DFT results

## tetragonal MnCsP (P4/nmm)
r2SCAN+rVV10 results
net moment: 0.00 μB per atom

## orthorhombic Ni<sub>3</sub>Fe<sub>2</sub> (Cmmm)
r²SCAN results
volume: 11.0 Å³ per atom